Simulation summary

Q: What does r²SCAN give for magnesium oxide in Fm-3m (shear plane (111), shear direction [1-10], remaining stresses zero) (remark: past the first instability in r2SCAN)?
A: The interatomic distance of the most elongated Mg-O neighbor pair at 17.5% applied shear strain is 2.317 angstrom, the interatomic distance of the most elongated Mg-O neighbor pair at 21% applied shear strain is 2.373 angstrom, the interatomic distance of the most elongated Mg-O neighbor pair at 24.5% applied shear strain is 2.433 angstrom, the interatomic distance of the most elongated Mg-O neighbor pair at 26.2% applied shear strain is 2.463 angstrom, the interatomic distance of the most elongated Mg-O neighbor pair at 28% applied shear strain is 2.497 angstrom and the interatomic distance of the most elongated Mg-O neighbor pair at 31.5% applied shear strain is 2.563 angstrom.